Calculated properties

1. AuZn5 [P21/m], (100) surface, 7.7 Å film: DFT-PBEsol surface energy 1.2 J/m2
2. (10-10)-oriented Al3PtCo2Zr3 surface [P-62m], 6.0 Å thick film: rVV10 (remark: doubtful: it includes the strain energy of another functional's geometry) surface energy 2.3 J/m2
3. (001)-oriented BiCa2F surface [P21/c], 6.9 Å thick film: DFT (r2SCAN) surface energy 0.4 J/m2
4. (100)-oriented CuAg2SbSe4 surface [I-42m], 11.5 Å thick film: rev-vdW-DF2 (remark: doubtful: it includes the strain energy of another functional's geometry) surface energy 0.5 J/m2
5. (110)-oriented Ti6N5 surface [C2/m], 12.8 Å thick film: r2SCAN+D3(BJ)-ATM surface energy 2.9 J/m2
6. (100)-oriented TaZr2Si2 surface [P4/mbm], 10.2 Å thick film: DFT (r2SCAN) surface energy 2.7 J/m2
7. (110)-oriented Ga2CuPdBa surface [P4/nmm], 4.4 Å thick film: DFT (LDA) (remark: doubtful: it includes the strain energy of another functional's geometry) surface energy 1.0 J/m2
8. (010)-oriented YS2 surface [C2/m], 4.3 Å thick film: HISS+SOC (remark: doubtful: it includes the strain energy of another functional's geometry) surface energy 0.6 J/m2
9. (110)-oriented ZnSc3Mg surface [Cmcm], 9.1 Å thick film: hybrid DFT (HSE06) (remark: doubtful: it includes the strain energy of another functional's geometry) surface energy 1.3 J/m2
10. (100)-oriented NbZr2Si2 surface [P4/mbm], 10.3 Å thick film: DFT (r2SCAN) surface energy 2.6 J/m2
11. (100)-oriented MoWTa surface [I4mm], 12.7 Å thick film: DFT-PBEsol surface energy 4.0 J/m2
12. (110)-oriented Zn2ScLa surface [P4/mmm], 4.9 Å thick film: AM05 (remark: doubtful: it includes the strain energy of another functional's geometry) surface energy 1.3 J/m2